Compound, Space group, Functional, Softest optical mode frequency at q = 0 (negative if unstable) [1/cm]
tetragonal In2PtAg, P4/mmm, DFT (PBEsol), 45.92
monoclinic Ba2Cu2STeSe, Cm, DFT (r2SCAN), 42.62